Calculations on Ba7PtAg4 (space group Cm) with DFT-r2SCAN yield an intraband plasma frequency of 1.88 eV, a Fermi-surface rms average of vF of 2.92 ×10⁵ m/s, a resistivity–mean free path product (ρλ) of 43.4 ×10⁻¹⁶ Ω m², a minimum plasma frequency of 1.68 eV, a largest intraband plasma frequency of 2.17 eV and a resistivity scaling figure of merit ρλ for the best axis of 33.1 ×10⁻¹⁶ Ω m². With r2SCAN+rVV10, we obtain for NbTe2 (space group R-3m) an intraband plasma frequency of 1.48 eV, a Fermi-surface rms average of vF of 2.58 ×10⁵ m/s, a resistivity–mean free path product (ρλ) of 62.0 ×10⁻¹⁶ Ω m², a minimum plasma frequency of 0.12 eV, a largest intraband plasma frequency of 1.81 eV and a resistivity scaling figure of merit ρλ for the best axis of 41.4 ×10⁻¹⁶ Ω m². Calculations on Pd6Ag2P (space group Fm-3m) with DFT-r2SCAN yield an intraband plasma frequency of 4.26 eV, a Fermi-surface rms average of vF of 5.64 ×10⁵ m/s and a resistivity–mean free path product (ρλ) of 15.9 ×10⁻¹⁶ Ω m². Calculations on BaTiSe3 (space group C2221) with r2SCAN+rVV10 yield an intraband plasma frequency of 0.67 eV, a Fermi-surface rms average of vF of 2.94 ×10⁵ m/s, a resistivity–mean free path product (ρλ) of 334 ×10⁻¹⁶ Ω m², a minimum plasma frequency of 0.58 eV, a largest intraband plasma frequency of 0.82 eV and a resistivity scaling figure of merit ρλ for the best axis of 237 ×10⁻¹⁶ Ω m². With DFT-r2SCAN, we obtain for Sc4Mg3Pd (space group P4/mmm) an intraband plasma frequency of 3.36 eV, a Fermi-surface rms average of vF of 3.64 ×10⁵ m/s, a resistivity–mean free path product (ρλ) of 17.3 ×10⁻¹⁶ Ω m², a minimum plasma frequency of 3.34 eV, a largest intraband plasma frequency of 3.37 eV and a resistivity scaling figure of merit ρλ for the best axis of 17.2 ×10⁻¹⁶ Ω m². With DFT-r2SCAN, we obtain for Co5NiPt2 (space group Pbam) an intraband plasma frequency of 5.71 eV, a Fermi-surface rms average of vF of 4.22 ×10⁵ m/s, a resistivity–mean free path product (ρλ) of 9.34 ×10⁻¹⁶ Ω m², a minimum plasma frequency of 5.69 eV, a largest intraband plasma frequency of 5.73 eV and a resistivity scaling figure of merit ρλ for the best axis of 9.00 ×10⁻¹⁶ Ω m². With DFT-r2SCAN, we obtain for La6Mg5Ag (space group Cmmm) an intraband plasma frequency of 2.70 eV, a Fermi-surface rms average of vF of 3.14 ×10⁵ m/s, a resistivity–mean free path product (ρλ) of 23.3 ×10⁻¹⁶ Ω m², a minimum plasma frequency of 2.62 eV, a largest intraband plasma frequency of 2.80 eV and a resistivity scaling figure of merit ρλ for the best axis of 22.8 ×10⁻¹⁶ Ω m². With DFT-r2SCAN, we obtain for Ca2RuSn2 (space group C2/m) an intraband plasma frequency of 2.35 eV, a Fermi-surface rms average of vF of 2.84 ×10⁵ m/s, a resistivity–mean free path product (ρλ) of 27.5 ×10⁻¹⁶ Ω m², a minimum plasma frequency of 1.75 eV, a largest intraband plasma frequency of 2.93 eV and a resistivity scaling figure of merit ρλ for the best axis of 19.5 ×10⁻¹⁶ Ω m². Calculations on Sc6Rh2In (space group Immm) with DFT-r2SCAN yield an intraband plasma frequency of 1.56 eV, a Fermi-surface rms average of vF of 1.39 ×10⁵ m/s, a resistivity–mean free path product (ρλ) of 31.8 ×10⁻¹⁶ Ω m², a minimum plasma frequency of 1.27 eV, a largest intraband plasma frequency of 1.73 eV and a resistivity scaling figure of merit ρλ for the best axis of 25.6 ×10⁻¹⁶ Ω m². Calculations on PrNiC2 (space group Amm2) with DFT-r2SCAN yield an intraband plasma frequency of 3.16 eV, a Fermi-surface rms average of vF of 3.50 ×10⁵ m/s, a resistivity–mean free path product (ρλ) of 18.6 ×10⁻¹⁶ Ω m², a minimum plasma frequency of 2.39 eV, a largest intraband plasma frequency of 4.09 eV and a resistivity scaling figure of merit ρλ for the best axis of 11.3 ×10⁻¹⁶ Ω m². With DFT-r2SCAN, we obtain for NdAuAs2 (space group Pnma) an intraband plasma frequency of 2.29 eV, a Fermi-surface rms average of vF of 6.29 ×10⁵ m/s, a resistivity–mean free path product (ρλ) of 62.5 ×10⁻¹⁶ Ω m², a minimum plasma frequency of 1.03 eV, a largest intraband plasma frequency of 3.22 eV and a resistivity scaling figure of merit ρλ for the best axis of 34.3 ×10⁻¹⁶ Ω m². With r2SCAN+rVV10, we obtain for Cs2AgAuCl6 (space group Fm-3m) an intraband plasma frequency of 2.88 eV, a Fermi-surface rms average of vF of 6.02 ×10⁵ m/s and a resistivity–mean free path product (ρλ) of 37.7 ×10⁻¹⁶ Ω m².